DFT results

Calculations on carbon-site boron (BC) (site 1 of 2) in 4H-silicon carbide (space group P6_3mc) (substitution level 1/16) with PBE+D3(BJ) (remark: doubtful: it includes the strain energy of another functional's geometry) yield an energy of substitution of 2.17 eV.
Calculations on the (100) monoclinic ordered Hf0.5Zr0.5Si surface (space group P2_1/m) (5.3 Å slab) with DFT (PBE) yield an E_surf of 1.76 J m-2.
With DFT (PBE), we obtain for the (010) monoclinic Nb2Se3 surface (space group P2_1/m) (6.9 Å slab) a density of states N(E) averaged over approximately EF ± 0.2 eV of 0.456 states/eV per atom.
Calculations on orthorhombic Sn4Si3GeO16 (space group Immm) with DFT (PBEsol) yield a calculated band-gap energy of 1.75 eV.